DFT results

amorphous SiO2 surface with 4.1 OH groups per nm², band of the antisymmetric Si-O stretch of O bonded to two Si (the lower in wavenumber of 2 such; one mode per cell) at the reacting site after the step O-H* + O-SiMe2(NMe2)* → (O)2SiMe2* + HNMe2 (earlier: SiMe2(NMe2)2 binds at O-H and loses NMe2 as HNMe2), supercell cross-section 1.5 nm² by r2SCAN+rVV10 (remark: such values missed their lab check in r2SCAN+rVV10; one small patch, and a learned potential made the glass; the product may have lower forms) -> harmonic wavenumber 950 cm-1, harmonic wavenumber with D in place of H 954 cm-1